DFT results

According to r2SCAN, Cu₉Mg₂Sm (space group P6₃/mmc, No. 194) has a plasma energy ħω_p of 4.05 eV, a √⟨v_F²⟩ of 4.66 ×10⁵ m/s, a ρλ of 15.2 ×10⁻¹⁶ Ω m², a minimum plasma frequency of 3.32 eV, a maximum plasma frequency of 5.22 eV and a resistivity × MFP along the best axis of 9.56 ×10⁻¹⁶ Ω m².